ωB97M-V//ωB97X-D3(BJ) run on negative-ion formation pathway Y(NH2) + e⁻ → NH2⁻ + Y in the gas phase (remark: not checked against measurements; an atom's spin-orbit lowering may be too small) finished: thermochemical reaction threshold ΔE(0 K) = 3.57 eV
CCSD(T)//ωB97X-D3(BJ) run on Ru(CO)2⁻ + N2 channel of dissociative attachment to Ru(CO)2(N2) in the gas phase (remark: not checked against measurements) finished: thermochemical reaction threshold ΔE(0 K) = -0.50 eV
r2SCAN-D4//ωB97X-D3(BJ) run on the gas-phase dissociative ionization e⁻ + SnMe3(SiH3) → SnMe3⁺ + SiH3 + 2 e⁻ (remark: not checked against measurements) finished: thermochemical reaction threshold ΔE(0 K) = 9.06 eV
B2GP-PLYP-D3(BJ)//ωB97X-D3(BJ) run on the gas-phase ion-pair formation e⁻ + EtPO3H2 → CH3CH2PO2OH⁺ (rearranged) + H⁻ + e⁻, parent molecule: ethylphosphonic acid (remark: not checked against measurements) finished: thermochemical reaction threshold ΔE(0 K) = 11.59 eV
r2SCAN-D4//ωB97X-D3(BJ) run on gas-phase dissociative ionization e⁻ + TaF4(OtBu) → TaF4 + OtBu⁺ (rearranged) + 2 e⁻ (remark: not checked against measurements) finished: thermochemical reaction threshold ΔE(0 K) = 10.64 eV
PBE0-D3(BJ)//ωB97X-D3(BJ) run on gas-phase dissociative electron attachment e⁻ + Ta(O)Me2 → Ta(O)Me⁻ + CH3 (remark: not checked against measurements) finished: thermochemical reaction threshold ΔE(0 K) = 2.19 eV
PBE0-D3(BJ)//ωB97X-D3(BJ) run on electron-impact ion-pair formation from gas-phase C2H5Br giving CH3CHBr⁺ and H⁻, parent molecule: bromoethane (remark: not checked against measurements) finished: thermochemical reaction threshold ΔE(0 K) = 11.22 eV
B2GP-PLYP-D3(BJ)//ωB97X-D3(BJ) run on gas-phase dissociative electron attachment e⁻ + HfI(NMe2) → HfI + NMe2⁻ (remark: not checked against measurements; spin-contaminated) finished: thermochemical reaction threshold ΔE(0 K) = 3.85 eV
B2GP-PLYP-D3(BJ)//ωB97X-D3(BJ) run on the gas-phase ion-pair formation e⁻ + AsMe2Ph → AsMePh⁺ + CH3⁻ + e⁻ (remark: not checked against measurements) finished: thermochemical reaction threshold ΔE(0 K) = 9.78 eV
ωB97M-V//ωB97X-D3(BJ) run on the gas-phase dissociative ionization e⁻ + RuOBr2 → RuBr2 + O⁺ + 2 e⁻ (remark: not checked against measurements; a ground state's spin is unsure) finished: thermochemical reaction threshold ΔE(0 K) = 17.87 eV
PBE0-D3(BJ)//ωB97X-D3(BJ) run on electron-induced fragmentation of a free SiCl(OSiH3) molecule into SiCl + SiH3O⁺ + 2e⁻ with the ion in a rearranged structure (remark: not checked against measurements) finished: thermochemical reaction threshold ΔE(0 K) = 11.54 eV
CCSD(T)//ωB97X-D3(BJ) run on the gas-phase dissociative electron attachment e⁻ + InH3(CO) → InH2(CO)⁻ + H (remark: not checked against measurements) finished: thermochemical reaction threshold ΔE(0 K) = 1.66 eV